Simulation summary

formula & symmetry & system & method & remark & formation energy [eV] \\
\hline
Sc4Al3N7 & C2/m, No. 12 & neutral aluminum vacancy (VAl) (site 2 of 2), pure-element reservoirs, 42-atom supercell & MS-B86bl & doubtful: it includes the strain energy of another functional's geometry & 8.02 \\
Ca2RuPt3Si4 & P-4m2 & neutral Ca-on-Si antisite (site 2 of 3), 40-atom cell, from the pure elements & HSE06 & doubtful: it includes the strain energy of another functional's geometry & 0.81 \\
Ca6VO8 & I4/mmm, No. 139 & neutral oxygen vacancy (Vac_O) (5-fold site), pure-element reservoirs, 30-atom supercell & r²SCAN & doubtful: it includes the strain energy of another functional's geometry & 5.56 \\
HfZrRuRh & F-43m, No. 216 & neutral antisite hafnium on the zirconium sublattice (HfZr), pure-element reservoirs, 32-atom supercell & HSE06 & doubtful: it includes the strain energy of another functional's geometry & -0.20 \\
Na2MnSnSe4 & P-4, No. 81 & neutral antisite sodium on the manganese sublattice (NaMn), pure-element reservoirs, 32-atom supercell & PBEsol & - & -0.82 \\
In6Se3S2 & C2/m, No. 12 & neutral sulfur self-interstitial (S_i), pure-element reservoirs, 33-atom supercell & LDA & doubtful: it includes the strain energy of another functional's geometry & -0.76 \\
Sc6Cu2O & P21/c & neutral H interstitial, 36-atom cell, from the pure elements & HSE06 & doubtful: it includes the strain energy of another functional's geometry & -0.45 \\
ordered In1.5Al0.5O3 & P-6m2, No. 187 & neutral oxygen vacancy (VO) (next to 3 Al), pure-element reservoirs, 30-atom supercell & HSE06 & doubtful: it includes the strain energy of another functional's geometry & 5.99 \\
PtNiCu6 & C2/m & neutral Pt-on-Cu antisite (next to 8 Cu, 3 Ni and 1 Pt), 32-atom cell, from the pure elements & r²SCAN & - & -0.29 \\
Cs2RbAlCl6 & Fm-3m, No. 225 & neutral rubidium self-interstitial (Rb_i), pure-element reservoirs, 30-atom supercell & r²SCAN+rVV10 & - & 1.20 \\
NbSi4C5 & I-4m2, No. 119 & neutral antisite silicon on the niobium sublattice (SiNb), pure-element reservoirs, 50-atom supercell & r²SCAN+rVV10 & doubtful: the cells may differ in a second way, such as a distortion that only some of them made, so their differences needn't come from the stated change & -1.74 \\
FrTl2In & P2_1/m, No. 11 & neutral indium vacancy (VIn), pure-element reservoirs, 32-atom supercell & PBEsol & - & 0.49 \\
PtPd3Al3Ge & R3, No. 146 & neutral platinum vacancy (VPt), pure-element reservoirs, 32-atom supercell & HSE06 & doubtful: it includes the strain energy of another functional's geometry & 2.57 \\
ordered Hg0.375Zn0.625S0.625Se0.375 & P3m1, No. 156 & neutral mercury vacancy (VHg) (site 3 of 3), pure-element reservoirs, 48-atom supercell & PBEsol & - & 0.98 \\
LaSnSe & P4/nmm, No. 129 & neutral lanthanum vacancy (VLa), pure-element reservoirs, 24-atom supercell & r²SCAN & - & 5.51 \\
Mg14CrGa & P-6m2, No. 187 & neutral hydrogen in an interstitial position (H_i), pure-element reservoirs, 32-atom supercell & optB88-vdW & doubtful: it includes the strain energy of another functional's geometry & -0.15 \\